LAK on r2SCAN geometries run on amorphous indium gallium oxide with an atomic In:Ga ratio of 3:1, In atom (neighbours O at 2.11, 2.14, 2.15, 2.21, 2.34 and 2.40 Å; nearest metal In at 3.24 Å; 2.05 Å from the defect) at an O vacancy (charge +2; the missing O was bonded to 2 In and 1 Ga; nearest metals In at 2.1 Å, Ga at 2.4 Å, In at 2.8 Å, In at 3.1 Å and In at 3.5 Å) (remark: such values missed their lab check, which had only other elements; a learned potential made the glass; includes a lasting rearrangement of the glass) finished: QCC C_Q for In-115 = 127 MHz, asymmetry parameter of the nuclear quadrupole interaction = 0.65
LAK on r2SCAN geometries run on amorphous In-Ga-Zn-O (In:Ga:Zn = 4:1:1), In atom (bonded to 5 O; 3.06 Å from the defect) at an O vacancy holding two H (charge +2; as one H on metal and a hydroxyl; the missing O was bonded to 3 In and 1 Ga; nearest metals In at 2.2 Å, In at 2.2 Å, In at 2.3 Å, Ga at 2.4 Å and In at 3.1 Å) (remark: such values missed their lab check, which had only other elements; a learned potential made the glass) finished: QCC C_Q for In-115 = 156 MHz
r2SCAN run on amorphous In-Ga-Zn oxide (In:Ga:Zn = 4:2:3), In atom (bonded to 6 O at 2.13 to 2.41 Å), defect-free, quenched sample 6 (remark: such values missed their lab check, which had only other elements; a learned potential made the glass) finished: QCC C_Q for In-115 = 160 MHz, asymmetry parameter of the nuclear quadrupole interaction = 0.76
LAK on r2SCAN geometries run on amorphous InGaZnO4, In atom (bonded to 5 O; 3.23 Å from the defect) at an O vacancy (charge 0; the missing O was bonded to 3 In; nearest metals In at 1.7 Å, In at 1.8 Å, In at 2.1 Å, Zn at 3.1 Å and In at 3.2 Å) (remark: such values missed their lab check, which had only other elements; a learned potential made the glass) finished: QCC C_Q for In-115 = 195 MHz